First-principles data

At the r2SCAN with the RPA's correction level, a neutral Li vacancy defect in alpha-lithium oxide shows a vacancy formation energy for the most electropositive element with RPA correction of 4.08 eV.